non-crystalline In–Ga–Zn oxide with [In]:[Ga]:[Zn] = 1:3:6, Zn atom (bonded to 4 O; 2.96 Å from the defect) at an O vacancy holding one H (charge +1; as H on metal; the missing O was bonded to 1 In and 2 Zn; nearest metals Zn at 1.9 Å, In at 2.1 Å, Zn at 2.4 Å, Zn at 3.0 Å and Zn at 3.0 Å) by HSE06 on r²SCAN geometries (remark: such values missed their lab check; a learned potential made the glass) -> C_Q (e²qQ/h) of ⁶⁷Zn -20.0 MHz